## SrRh2Ge2 (I4/mmm), (101) surface, ending in Ge over Rh
DFT-r2SCAN results
WF: 4.41 eV

## Nb2PdS6 (C2/m), (20-1) surface, ending in S over 2 S
r²SCAN+rVV10 results
WF: 5.80 eV

## chalcopyrite BeGeN2(101) surface, terminated by half a layer of N over Be
DFT-r2SCAN results
WF: 6.24 eV

## A15 V3As (Pm-3n), (110) surface, ending in V over V and V
DFT-r2SCAN results
WF: 3.71 eV

## HoCd2(10-11) surface (P6/mmm, no. 191), terminated by Cd over Ho
DFT-r2SCAN results
WF: 3.70 eV

## AlTiN2(100) surface (P4/mmm, no. 123), terminated by half a layer of TiN over AlN
DFT-r2SCAN results
WF: 2.38 eV

## FeTi4S8 (C2/m), (20-1) surface, ending in half a plane of Fe over 4 S
DFT-r2SCAN results
WF: 4.73 eV

## Sr4RhO6 (R-3c), (02-21) surface, ending in O (out of Sr2O2) over Sr2Rh
DFT-r2SCAN results
WF: 3.08 eV

## SrGa4(112) surface (I4/mmm, no. 139), terminated by Ga over SrGa2
DFT-r2SCAN results
WF: 3.76 eV

## Ca2MnPt3 (R-3m), (10-11) surface, ending in Pt over Ca
DFT-r2SCAN results
WF: 3.53 eV

## ZnPdGaO4(001) surface (C2/m, no. 12), terminated by Zn over O
DFT-r2SCAN results
WF: 5.35 eV

## NdScSb(101) surface (I4/mmm, no. 139), terminated by Nd over Sc
r²SCAN+rVV10 results
WF: 3.20 eV